First-principles data

Within DD-PBE0 on HSE06 geometries, Sc on Mg's site next to a vacancy of Mg in MgO (Fm-3m) (charge 0, spin 1/2, about Cs symmetry, nucleus: Sc with 6 O at 2.03 to 2.18 Å, part of the defect, 4.59 Å from the atom with the most spin) (remark: not checked against measurements; HSE06, which gave the structure, may spread the hole too far) is found to have a C$_Q$(⁴⁵Sc) of 8.77 MHz.
La replacing Hf neighboring Sc replacing Hf in ordered Hf$_{0.5}$Zr$_{0.5}$O$_2$ (Pc, monoclinic) (polar orthorhombic phase, Hf and Zr in alternate (001) planes, charge -1, spin 1/2, about C1 symmetry, nucleus: Sc with 7 O at 2.06 to 2.31 Å, part of the defect, 2.1 Å from the atom with the most spin) was studied in DFT-HSE06 (remark: not checked against measurements; this charge is never the stable one), where its C$_Q$(⁴⁵Sc) equals 21.7 MHz and its asymmetry parameter η equals 0.76.
Be on Si's site next to Sc on Si's site in 4H-SiC (P63mc) (4H polytype, charge -2, spin 1/2, on the hexagonal site of Si and the quasi-cubic site of Si, about Cs symmetry, nucleus: Sc with 5 C at 2.10 to 2.79 Å, part of the defect, 2.11 Å from the atom with the most spin) was studied in PBEsol on HSE06 geometries (remark: not checked against measurements), where its C$_Q$(⁴⁵Sc) equals 11.0 MHz.